| formula | symmetry | system | theory | remark | result | measured |
|---|---|---|---|---|---|---|
| half-Heusler TiCoSb | F-43m | at 4 GPa | rev-vdW-DF2 | - | electron band mass 2.17 m_e | - |
| CoAl | Cm, monoclinic | - | LDA | doubtful | enthalpy of formation -0.4 eV per atom | CoAl (Pm-3m): formation enthalpy = -108 kJ/mol |
| EuBaHfTiO6 | F-43m | -3% biaxial strain in the (001) plane, other dimensions held | PBE | - | net magnetic moment μ 0.7 μB/atom | - |
| Mg2Zn3Cd3O8 | Pm, monoclinic | - | SevenNet-l3i5 (machine-learned potential) | - | mean atomic volume 14 Å3/atom | - |
| Ta3NbO10 | Pm, monoclinic | (100) in-plane biaxial strain of +4.5%, no out-of-plane cell relaxation | PBE | - | calculated energy band gap 1.3 eV | - |
| LaRhGe3 | I4mm, tetragonal | - | WC | - | D(E) averaged from about 0.2 eV below to about 0.2 eV above E_F 0.330 states/eV per atom | - |
| Sc3In2N5 | R-3m, rhombohedral | - | PBE+rVV10L | - | electron band mass 0.62 m_e | - |
| K10N3Cl | P-6m2, hexagonal | - | PBEsol | - | D(E) averaged from about 0.4 eV below to about 0.4 eV above E_F 0.500 states/eV per atom | - |
| PbSi3CGe3 | R3m | at 6 GPa | GFN1-xTB (tight binding) | - | mean atomic volume 20 Å3/atom | - |
| CoNi4Si10 | R-3m | -2% uniaxial strain along [0001] | PBE | - | D(E) averaged from about 0.4 eV below to about 0.4 eV above E_F 0.239 states/eV per atom; strain energy E_s 3.898 meV per atom; σ (uniaxial, tension positive) -4.855 GPa | - |
| 2H-AlN | - | - | SevenNet-0 (machine-learned potential) | - | Voigt–Reuss–Hill shear modulus 101.5 GPa; aggregate Young's modulus Y (VRH) 259.4 GPa; C11 343.0 GPa; C12 147.8 GPa; C13 110.5 GPa; C33 325.9 GPa | shear modulus = 131 GPa (ceramic, average over several tests, plate impact tests), Young's modulus = 345 GPa (hexagonal), C11 = 410 GPa (wurtzite, 300 K), C12 = 149 GPa (wurtzite, 298 K), C13 = 99 GPa, C33 = 384.3 GPa (wurtzite) |
| TlInSb2 | P4/mmm, tetragonal | using the TlInBi2 cell parameters | LDA | - | D(E) averaged from about 0.2 eV below to about 0.2 eV above E_F 0.475 states/eV per atom; avg. Fermi velocity v_F 8.304 10⁵ m/s | - |
| V2MoRu | Fm-3m, cubic | - | MACE-MPA-0 (machine-learned potential) | without LO-TO splitting | top zone-centre optical mode 252 1/cm | - |
| In2PAs | Pm, monoclinic | (001) in-plane biaxial strain of +1% | PBE | - | strain energy E_s 1.782 meV per atom; mean biaxial stress (tension positive) 1.139 GPa | - |
| NbSe2 | - | sheet | SevenNet-l3i5 (machine-learned potential) | without LO-TO splitting | top zone-centre optical mode 254 1/cm | - |
| ThAu | Cmcm, orthorhombic | - | r2SCAN | - | mean atomic volume 26 Å3/atom | - |